Simulation summary

compound & space group & case & theory & result \\
\hline
Nb3Cr2N5 & C2/m & +3.6% biaxial strain in the (100) plane & DFT-PBE & total magnetic moment per atom 0.51 μB/atom \\
SrMgFeH6 (strontium magnesium iron hydride) & F-43m & in the unit cell of CaMgFeH6 & DFT-PBEsol & average nearest-neighbor distance 1.745 angstrom; mean bond length between the Sr site and its 12 nearest neighbours 2.350 angstrom \\